Calculations on Nb₃GaO₉ [Pmc2₁] with r²SCAN yield a density of 5.21 g/cm³, an energy above competing phases of 90 meV/atom and a cohesive energy of 6.32 eV/atom. Calculations on hexagonal barium titanium trisulfide [P6₃/mmc] with r²SCAN+rVV10 yield a density of 4.10 g/cm³, an energy above competing phases of 11 meV/atom, a cohesive energy of 5.24 eV/atom and a states at Fermi level of 0.06 per eV per atom.